Simulation summary

crystal	system	method	remark	antisite segregation energy to the free NiSi2 fracture surface relative to a substitutional site in bulk NiSi2 (negative if bound) [eV]
Si substituting for Ni at the coincidence interface of Si-terminated NiSi2(111) with Ta-terminated WC-type TaN(0001)	one antisite atom per 0.88 nm², matched at 7:12 surface cells, rotated by 10.9°, TaN strained by -1% and -1%	r2SCAN	not checked against measurements; an idealized interface, with no sites tried inside the TaN; the host has moments that may be an artifact; the conductor would break within itself first	-0.97
Si substituting for Ni at the metastable form of the coincidence interface of Si-terminated NiSi2(111) with O-terminated α-quartz SiO2(0001)	one antisite atom per 0.88 nm², matched at 7:4 surface cells, rotated by 19.1°, SiO2 strained by 2.4% and 2.4%	r2SCAN	not checked against measurements; an idealized interface, with no sites tried inside the SiO2; the partner has distorted; the clean interface may be only metastable; the fracture surfaces are metastable; the conductor would break within itself first; the bare oxygen-rich face may have a lower form	-3.84